First-principles data

We ran PBE0-D3(BJ) on r2SCAN+rVV10 geometries on the reaction B-N + HBr → B-Br + H-N of one molecule with one B-N bond in amorphous sp²-bonded BN (at one 1.48 Å bond picked for a low product, with the attacked B bonded to 3 N, and the leaving N to 3 B at angles of 102° and 143° to the bond) (remark: the glass is a bond-switching model; the molecule splits at another bond first) and found that its calculated zone-centre energy gap of the cell at the product geometry is 4.27 eV.
We ran PBE0-D3(BJ) on r2SCAN+rVV10 geometries on the reaction Si-Si + CH3OH → Si-OCH3 + H-Si of one molecule with one Si-Si bond in hydrogenated amorphous silicon, with 10% H (modelled as H12Si108) (at one 2.29 Å bond picked as typical, with the attacked Si bonded to 2 H and 2 Si, and the leaving Si to 4 Si at angles of 101°, 103° and 132° to the bond) (remark: a learned potential made the glass; the attacked bond doesn't fully break) and found that its calculated zone-centre energy gap of the cell at the product geometry is 2.37 eV.
When the reaction As-Se + H2 → As-H + H-Se of one molecule with one As-Se bond in amorphous As2Se3 (at one 2.42 Å bond picked as typical, with the attacked As bonded to 3 Se, and the leaving Se to 2 As at an angle of 91° to the bond) is calculated with PBE0-D3(BJ) on r2SCAN+rVV10 geometries (remark: a learned potential made the glass; the attacked bond doesn't fully break), the calculated gamma-point energy gap of the simulation cell at the TS geometry is 2.49 eV and the calculated zone-centre energy gap of the cell at the product geometry is 2.19 eV.
When the reaction La-O + H2S → La-SH + H-O of one molecule with one La-O bond in amorphous La2Si2O7 (at one 2.41 Å bond picked for a low transition state, with the attacked La bonded to 7 O, and the leaving O to 1 Si and 2 La at angles of 97° and 121° to the bond) is calculated with PBE0-D3(BJ) on r2SCAN+rVV10 geometries (remark: a learned potential made the glass), the calculated Γ-point band gap of the cell before the molecule is introduced is 6.68 eV and the calculated HOMO–LUMO gap of the reactant-complex cell at Γ is 6.71 eV.